DFT results

Formula  Space group  Method  Remark  Net moment [μB/atom]
Ba1 Cu5 P2 Zn1  P4/mmm  r²SCAN  -  0.00
Al1 Be1 Re2  P4mm  r²SCAN  -  0.00
cubic CaZrF6  Fm-3m  r²SCAN  -  0.00
S2 Sn1 Ta1  P6₃/mmc  vdW-DF3-opt2  -  0.00
Cl1 H4 N1  P4̄3m  r2SCAN+rVV10  -  0.00
C4 O5 Zr1  P4/m  r2SCAN+rVV10  -  0.00
Lu2 Ni12 P7  P6̄  r²SCAN  -  0.00
Li4Cd3ZnP4  P-43m  r²SCAN  -  0.00
ordered Zr₀.₅Ti₀.₅Se₂  Imma  r2SCAN+rVV10  -  0.00
La3 Yb1  I4/mmm  r²SCAN  -  0.00
Na2 Ra1  I4/mmm  r²SCAN  -  0.00
C1 In2 O5  Pnma  HSE06  -  0.00
NiTh2N3  Immm  r²SCAN  the magnetic order is undecided  0.00
O7 Sr3 Zr2  Cmc2₁  r2SCAN+rVV10  -  0.00
Hg2 Na3 Pb2 Tm1  P4/mmm  GGA-PBEsol  4f moments left out  0.00
Heusler LuAu₂In  -  r²SCAN  -  0.00